| formula | system | functional | remark | ¹⁷O quadrupolar coupling constant C_Q [MHz] |
|---|---|---|---|---|
| a-InGaZnO$_4$ at a low density of 5.53 g/cm³ | O atom (bonded to 1 In, 1 Ga and 1 Zn; 3.96 Å from the defect) at an O vacancy holding one H (charge -1; as H on metal; the missing O was bonded to 1 In and 2 Ga; nearest metals Ga at 1.6 Å, In at 2.1 Å, Ga at 2.5 Å, Zn at 3.4 Å and In at 3.5 Å) | HSE06 on r²SCAN geometries | such values missed their lab check; a learned potential made the glass; metals trap two of the electrons, and in HSE06 such forms are almost never as stable as charge +1; includes a lasting rearrangement of the glass | 5.20 |